With PET-OMat-S (machine-learned potential), we obtain for CuNiSe2 [P3m1] (-2% biaxial strain in the (0001) plane) a mean atomic volume of 18.5 Å³ per atom.